MgCd2ZnO4 in Imma; r2SCANh; formation energy: -1.71 eV/atom
ErHfN2 in P6_3/mmc, hexagonal; DFT (r2SCAN); formation energy: -1.95 eV/atom
SrCu2Ga2 in I4/mmm, tetragonal; DFT (r2SCAN); formation energy: -0.31 eV/atom
paramontroseite VO2; DFT (r2SCAN); formation energy: -2.56 eV/atom [measured: V2O4 (α, P21/c): formation enthalpy -341.1 kcal/mol (298 K)]
CaYHf8C3N7 in R3m, rhombohedral; DFT (r2SCAN); formation energy: -1.72 eV/atom
Co2ZnGe in Fm-3m; DFT (r2SCAN); formation energy: -0.03 eV/atom
Sc8Ti7N14 in C2/m, monoclinic; DFT (r2SCAN); formation energy: -2.03 eV/atom
Pt2CuAl in P4/mmm, tetragonal; DFT (r2SCAN); formation energy: -0.72 eV/atom
La3Bi5O12 in I2_13, cubic; r2SCAN+U; formation energy: -2.23 eV/atom
HgZn3Ge4I16 in Pm, monoclinic; DFT (r2SCAN); formation energy: -0.46 eV/atom
Sc2Tc3Ga in P6_3/mmc, hexagonal; DFT (PBEsol); formation energy: -0.40 eV/atom
CdSe in P3_121, trigonal; r2SCAN+rVV10; formation energy: -0.67 eV/atom [measured: CdSe (α, P63mc): formation enthalpy -142.3 kJ/mol (298.15 K, third law evaluation, transpiration vapour pressure)]
ordered GaTe0.375S0.625 in R3m, rhombohedral; optB86b-vdW; formation energy: -0.49 eV/atom
NiSe2O7 in P2_1, monoclinic; r2SCAN+U+rVV10; formation energy: -0.78 eV/atom
CuPt-ordered InAs0.5P0.5 in R3m, rhombohedral; DFT (r2SCAN); formation energy: -0.38 eV/atom
Nb5S8 in C2/m; r2SCAN+rVV10; formation energy: -1.23 eV/atom
Pt3Zn7 in Imm2; DFT (r2SCAN); formation energy: -0.40 eV/atom
Rb2Ba22Si8O39 in P2/m; DFT (r2SCAN); formation energy: -3.09 eV/atom
AcBO3 in Pnma, orthorhombic; DFT (r2SCAN); formation energy: -3.37 eV/atom
HfZrCS in P-3m1, trigonal; DFT (r2SCAN); formation energy: -1.52 eV/atom
LuAl2Te2S2 in R-3m, rhombohedral; HSE06+D3; formation energy: -1.16 eV/atom
HfW4C5 in P6_3/mmc, hexagonal; DFT (r2SCAN); formation energy: -0.31 eV/atom
CuZn10GaS12 in Cm, monoclinic; r2SCANh; formation energy: -0.96 eV/atom
monoclinic TiO in C2/m, monoclinic; r2SCAN+U; formation energy: -2.60 eV/atom [measured: formation enthalpy -519.61 kJ/mol (s-A (low-temperature), 298 K)]